Relaxed structures from a DFT study of these cases:
- a bilayer of MoSSe (Se-Mo-S from the bottom) on MoSSe (S-Mo-Se from the bottom) in AbA BcB stacking; at -2% biaxial strain, sites lettered from the bottom, anions in capitals
- a bilayer of MoSSe (Se-Mo-S from the bottom) on MoSSe (S-Mo-Se from the bottom) midway between AbA BcB and AbA CaC stacking; at -2% biaxial strain, sites lettered from the bottom, anions in capitals
- a bilayer of MoSSe (Se-Mo-S from the bottom) on MoSSe (S-Mo-Se from the bottom) in AbA AbA stacking; at -2% biaxial strain, sites lettered from the bottom, anions in capitals
- a bilayer of MoSSe (Se-Mo-S from the bottom) on MoSSe (S-Mo-Se from the bottom) sliding from AbA BcB to AbA CaC stacking; at -2% biaxial strain, sites lettered from the bottom, anions in capitals
- a bilayer of MoSSe (Se-Mo-S from the bottom) on MoSSe (S-Mo-Se from the bottom) with its upper layer shifted 1/6 of the cell's long diagonal from AbA AbA stacking; at -2% biaxial strain, sites lettered from the bottom, anions in capitals
- a bilayer of MoSSe (Se-Mo-S from the bottom) on MoSSe (S-Mo-Se from the bottom) with its upper layer shifted 5/12 of the cell's long diagonal from AbA AbA stacking; at -2% biaxial strain, sites lettered from the bottom, anions in capitals

They can include metastable forms, forms that only their symmetry keeps from distorting, and reference structures, such as a clean host or a free molecule. Many lattices were held, and may come from another functional.

A free-standing sheet (2 Mo, 2 S and 2 Se atoms), relaxed in r2SCAN+rVV10:
6
Lattice="2.746 -1.5854 0 2.746 1.5854 0 0 0 24" pbc="T T F"
S 0 0 6.797
Mo 1.831 0 8.344
Se 0 0 10.063
Se 0 0 13.937
Mo 1.831 0 15.656
S 0 0 17.203

A free-standing sheet (2 Mo, 2 S and 2 Se atoms), relaxed in r2SCAN+rVV10 with the layers' lateral shift held:
6
Lattice="2.746 -1.5854 0 2.746 1.5854 0 0 0 24" pbc="T T F"
S 0.002 0 6.912
Mo 1.831 0 8.459
Se 5.489 0 10.178
Se 0.918 0 13.822
Mo 2.746 0 15.541
S 0.913 0 17.088

A free-standing sheet (2 Mo, 2 S and 2 Se atoms), relaxed in r2SCAN+rVV10:
6
Lattice="2.746 -1.5854 0 2.746 1.5854 0 0 0 24" pbc="T T F"
S 0 0 7.061
Mo 1.831 0 8.608
Se 0 0 10.327
Se 1.831 0 13.673
Mo 3.661 0 15.392
S 1.831 0 16.939

A free-standing sheet (2 Mo, 2 S and 2 Se atoms), relaxed in r2SCAN+rVV10 with the layers' lateral shift held:
6
Lattice="2.746 -1.5854 0 2.746 1.5854 0 0 0 24" pbc="T T F"
S 5.491 0 7.035
Mo 1.831 0 8.582
Se 0.001 0 10.301
Se 2.287 0 13.699
Mo 4.119 0 15.418
S 2.289 0 16.965

A free-standing sheet (2 Mo, 2 S and 2 Se atoms), relaxed in r2SCAN+rVV10 with the layers' lateral shift held:
6
Lattice="2.746 -1.5854 0 2.746 1.5854 0 0 0 24" pbc="T T F"
S 0 0 7.013
Mo 1.831 0 8.56
Se 0 0 10.279
Se 2.746 0 13.721
Mo 4.577 0 15.44
S 2.746 0 16.987

A free-standing sheet (2 Mo, 2 S and 2 Se atoms), relaxed in rev-vdW-DF2:
6
Lattice="2.7394 -1.5816 0 2.7394 1.5816 0 0 0 24" pbc="T T F"
S 0 0 6.804
Mo 1.826 0 8.363
Se 0 0 10.102
Se 0 0 13.898
Mo 1.826 0 15.637
S 0 0 17.196

A free-standing sheet (2 Mo, 2 S and 2 Se atoms), relaxed in rev-vdW-DF2 with the layers' lateral shift held:
6
Lattice="2.7394 -1.5816 0 2.7394 1.5816 0 0 0 24" pbc="T T F"
S 0.003 0 6.914
Mo 1.827 0 8.473
Se 5.476 0 10.212
Se 0.916 0 13.788
Mo 2.739 0 15.527
S 0.911 0 17.086

A free-standing sheet (2 Mo, 2 S and 2 Se atoms), relaxed in rev-vdW-DF2:
6
Lattice="2.7394 -1.5816 0 2.7394 1.5816 0 0 0 24" pbc="T T F"
S 0 0 7.077
Mo 1.826 0 8.636
Se 0 0 10.376
Se 1.826 0 13.625
Mo 3.653 0 15.363
S 1.826 0 16.923

A free-standing sheet (2 Mo, 2 S and 2 Se atoms), relaxed in rev-vdW-DF2 with the layers' lateral shift held:
6
Lattice="2.7394 -1.5816 0 2.7394 1.5816 0 0 0 24" pbc="T T F"
S 5.478 0 7.048
Mo 1.826 0 8.607
Se 0.001 0 10.347
Se 2.282 0 13.654
Mo 4.109 0 15.392
S 2.284 0 16.952

A free-standing sheet (2 Mo, 2 S and 2 Se atoms), relaxed in rev-vdW-DF2 with the layers' lateral shift held:
6
Lattice="2.7394 -1.5816 0 2.7394 1.5816 0 0 0 24" pbc="T T F"
S 0 0 7.023
Mo 1.826 0 8.583
Se 0 0 10.322
Se 2.74 0 13.678
Mo 4.566 0 15.417
S 2.739 0 16.977

A free-standing sheet (2 Mo, 2 S and 2 Se atoms), relaxed in optB86b-vdW:
6
Lattice="2.7373 -1.5804 0 2.7373 1.5804 0 0 0 24" pbc="T T F"
S 0 0 6.799
Mo 1.825 0 8.359
Se 0 0 10.098
Se 0 0 13.902
Mo 1.825 0 15.641
S 0 0 17.201

A free-standing sheet (2 Mo, 2 S and 2 Se atoms), relaxed in optB86b-vdW with the layers' lateral shift held:
6
Lattice="2.7373 -1.5804 0 2.7373 1.5804 0 0 0 24" pbc="T T F"
S 0.003 0 6.908
Mo 1.825 0 8.468
Se 5.472 0 10.207
Se 0.915 0 13.793
Mo 2.737 0 15.532
S 0.91 0 17.092

A free-standing sheet (2 Mo, 2 S and 2 Se atoms), relaxed in optB86b-vdW:
6
Lattice="2.7373 -1.5804 0 2.7373 1.5804 0 0 0 24" pbc="T T F"
S 0 0 7.069
Mo 1.825 0 8.629
Se 0 0 10.369
Se 1.825 0 13.632
Mo 3.65 0 15.371
S 1.825 0 16.931

A free-standing sheet (2 Mo, 2 S and 2 Se atoms), relaxed in optB86b-vdW with the layers' lateral shift held:
6
Lattice="2.7373 -1.5804 0 2.7373 1.5804 0 0 0 24" pbc="T T F"
S 5.473 0 7.04
Mo 1.825 0 8.6
Se 0.001 0 10.34
Se 2.28 0 13.661
Mo 4.106 0 15.4
S 2.282 0 16.96

A free-standing sheet (2 Mo, 2 S and 2 Se atoms), relaxed in optB86b-vdW with the layers' lateral shift held:
6
Lattice="2.7373 -1.5804 0 2.7373 1.5804 0 0 0 24" pbc="T T F"
S 0 0 7.017
Mo 1.825 0 8.577
Se 0 0 10.316
Se 2.738 0 13.684
Mo 4.562 0 15.423
S 2.737 0 16.983

A free-standing sheet (2 Mo, 2 S and 2 Se atoms), relaxed in LDA:
6
Lattice="2.7002 -1.559 0 2.7002 1.559 0 0 0 24" pbc="T T F"
S 0 0 6.818
Mo 1.8 0 8.364
Se 0 0 10.087
Se 0 0 13.913
Mo 1.8 0 15.636
S 0 0 17.182

A free-standing sheet (2 Mo, 2 S and 2 Se atoms), relaxed in LDA with the layers' lateral shift held:
6
Lattice="2.7002 -1.559 0 2.7002 1.559 0 0 0 24" pbc="T T F"
S 0.002 0 6.951
Mo 1.8 0 8.497
Se 5.398 0 10.22
Se 0.902 0 13.78
Mo 2.7 0 15.503
S 0.898 0 17.049

A free-standing sheet (2 Mo, 2 S and 2 Se atoms), relaxed in LDA:
6
Lattice="2.7002 -1.559 0 2.7002 1.559 0 0 0 24" pbc="T T F"
S 0 0 7.154
Mo 1.8 0 8.699
Se 0 0 10.424
Se 1.8 0 13.577
Mo 3.6 0 15.3
S 1.8 0 16.846

A free-standing sheet (2 Mo, 2 S and 2 Se atoms), relaxed in LDA with the layers' lateral shift held:
6
Lattice="2.7002 -1.559 0 2.7002 1.559 0 0 0 24" pbc="T T F"
S 5.399 0 7.116
Mo 1.8 0 8.661
Se 0.002 0 10.386
Se 2.249 0 13.614
Mo 4.05 0 15.338
S 2.251 0 16.884

A free-standing sheet (2 Mo, 2 S and 2 Se atoms), relaxed in LDA with the layers' lateral shift held:
6
Lattice="2.7002 -1.559 0 2.7002 1.559 0 0 0 24" pbc="T T F"
S 0 0 7.087
Mo 1.8 0 8.632
Se 0.001 0 10.356
Se 2.701 0 13.644
Mo 4.5 0 15.368
S 2.7 0 16.913

A free-standing sheet (2 Mo, 2 S and 2 Se atoms), relaxed in r2SCAN+rVV10 with the layers' lateral shift held:
6
Lattice="2.746 -1.5854 0 2.746 1.5854 0 0 0 24" pbc="T T F"
S 2.746 1.583 6.974
Mo 1.831 0 8.521
Se 2.746 -1.582 10.24
Se 2.746 0.393 13.76
Mo 4.577 0.397 15.479
S 2.746 0.399 17.026
